compound, symmetry, case, method, remark, computed band gap [eV], lab value
IrReTaSc, No. 216, -, r2SCAN meta-GGA, -, 0.00, -
ordered Rb0.5K0.5GaH2, No. 38, -, r2SCAN meta-GGA, -, 1.33, -
CsAgPdCl6, F-43m, -, r2SCAN meta-GGA, -, 0.31, -
Tc2CoCaO6, No. 146, -, r2SCAN+U, -, 1.39, -
spinel ZnIn2O4, Fd-3m, -, r2SCAN+U, -, 1.92, -
BaLi2As2, No. 139, -, HSE06 hybrid DFT, -, 0.61, -
PbMgB2O5, P-1, -, HSE06 hybrid DFT, -, 3.81, -
In2BaCl6, No. 188, -, HSE06 hybrid DFT, -, 3.00, -
ordered Ga0.6Al0.4As, No. 119, -, HSE06 hybrid DFT, -, 1.83, "Ga0.6Al0.4As (alloy, F-43m): band gap 1.92 eV (film, 296 K, band-edge photoluminescence peak energy, composition by AES)"
NaKO, No. 215, -, HSE06 hybrid DFT, -, 3.35, -
BaPbZr2O6, P4/mmm, -, HSE06 hybrid DFT, -, 4.61, -
Tm2SeS2, No. 1, -, HSE06 hybrid DFT, 4f levels left out, 2.84, -
V2Li3B6, No. 187, -, r2SCAN meta-GGA, -, 0.00, -
FeBaS2, No. 15, -, r2SCAN+rVV10, -, 1.09, -
LuLiCs2F6, No. 164, -, HSE06 hybrid DFT, -, 8.40, -
copper aluminum selenide, No. 26, -, HSE06 hybrid DFT, -, 2.03, CuAlSe2 (I-42d): band gap 2.6 eV
lithium orthothiostannate, No. 141, -, HSE06 hybrid DFT, -, 2.60, "Li4SnS4 (orthorhombic, Pnma): band gap 3.54 eV"
Ru4Cu3O12, No. 204, non-spin-polarized, r2SCAN meta-GGA, -, 0.00, -
Cr2Cu2O7Cl2, No. 5, -, r2SCAN meta-GGA, -, 0.85, -
V4Mg2H13, No. 10, -, GGA-PBE, -, 0.00, -
Y2TlRb3O6, No. 12, -, r2SCAN meta-GGA, -, 2.47, -
MnSe, Cm, -, r2SCAN+rVV10, -, 1.47, "MnSe (NaCl type, Fm-3m): band gap 2.5 eV"
antiperovskite InNd3N, -, -, GGA-PBE, 4f levels left out, 0.00, -
TiSi2O6, No. 15, -, r2SCANh, -, 5.71, -
LaAgSe, No. 129, -, HSE06 hybrid DFT, -, 0.00, -
La4Cu2O4Se3, R-3m, -, HSE06 hybrid DFT, -, 2.20, -
NiAc3As6, No. 11, -, r2SCAN meta-GGA, -, 0.00, -
Na2ZnSiSe4, I-4, -, r2SCAN+rVV10, -, 2.81, -
AuGdSi, No. 194, -, r2SCAN meta-GGA, -, 0.00, -
defect chalcopyrite Al2HgS4, -, -, HSE06 hybrid DFT, -, 3.14, -
MnCa2SbO6, No. 2, -, r2SCAN meta-GGA, -, 1.06, -
NaGeCl3, No. 62, -, HSE06 hybrid DFT, -, 4.71, -